Simulation summary

Ni4Co3Fe (Immm), +1.6% (100) biaxial strain, out-of-plane dimension fixed by DFT (r2SCAN) => density of states within about 0.2 eV of the Fermi level 0.808 states/eV per atom, spin polarisation near the Fermi level -65.40 %, largest spin moment on one atom 2.996 μB, energy relative to the unstrained cell 6.904 meV/atom, mean in-plane stress, positive in tension 6.545 GPa
MgIn (C2/m) by DFT (LDA) => density of states within about 0.2 eV of the Fermi level 0.429 states/eV per atom
CsCl-type RhIn (Pm-3m) by DFT (LDA) => density of states within about 0.2 eV of the Fermi level 0.631 states/eV per atom, mean Fermi velocity 3.738 10⁵ m/s
AlAg2AuSc4 (R-3m) by DFT (LDA) => density of states within about 0.2 eV of the Fermi level 0.901 states/eV per atom
Co3Os2Ge (P-3m1), constrained to the Fe2Co3Ge lattice by WC => density of states within about 0.2 eV of the Fermi level 1.182 states/eV per atom, spin polarisation near the Fermi level -6.10 %, largest spin moment on one atom 0.189 μB
Ga5NAs3Sb (R3m) by hybrid DFT (HSE06) => density of states within about 0.2 eV of the Fermi level 0.060 states/eV per atom
NiCo3Zr2 (R-3m), (10-10)-plane biaxial strain: -0.75% by DFT (LDA) => density of states within about 0.2 eV of the Fermi level 1.235 states/eV per atom
InFe6Ge (P4/mmm), constrained to the Fe6AlGe lattice by hybrid DFT (HSE06) => density of states within about 0.2 eV of the Fermi level 0.326 states/eV per atom, spin polarisation near the Fermi level -25.68 %, largest spin moment on one atom 3.004 μB